{"compound": "KNi2TeO6", "space_group": "P21", "method": "GGA-PBE", "density ρ [g/cm3]": 4.12, "energy relative to the most stable decomposition products [meV atom⁻¹]": -12, "cohesive energy of the solid [eV/atom]": 4.22}
{"compound": "SiAs", "space_group": "#10", "method": "r²SCAN", "formation enthalpy [eV/atom]": -0.1}
{"compound": "Cs2Li2Hg3S5", "space_group": "Cm", "method": "HSE", "computed bandgap [eV]": 1.9}
{"compound": "La2PdPtBi2", "space_group": "#122", "method": "r2SCANh", "computed bandgap [eV]": 0.4}
{"compound": "VFeB2", "space_group": "Pmc21", "method": "r²SCAN", "shear modulus [GPa]": 202, "Young's modulus [GPa]": 478}
{"compound": "Sm2RhPd3In2", "space_group": "Pn-3m", "method": "GGA-PBE", "shear modulus [GPa]": 18.7, "Young's modulus [GPa]": 53}
{"compound": "BNI", "space_group": "#39", "method": "r2SCAN+rVV10", "total magnetic moment per atom [μB per atom]": 0.0}
{"compound": "NbNi4As2", "space_group": "#136", "method": "r²SCAN", "total magnetic moment per atom [μB per atom]": 0.0}
{"compound": "SrFe2AsP", "space_group": "#107", "method": "r²SCAN", "total magnetic moment per atom [μB per atom]": 0.0}
{"compound": "KPdPtZn3", "space_group": "P-6m2", "method": "r²SCAN", "total magnetic moment per atom [μB per atom]": 0.0}
{"compound": "LaRh3B2", "space_group": "#191", "system": "compare: mixture", "method": "LDA against the same mixture", "E(compound) − E(competing-phase mixture) in DFT-LDA [meV atom⁻¹]": -8}
{"compound": "PtHfTe", "space_group": "#129", "method": "r²SCAN", "shear modulus [GPa]": 30, "Young's modulus [GPa]": 82}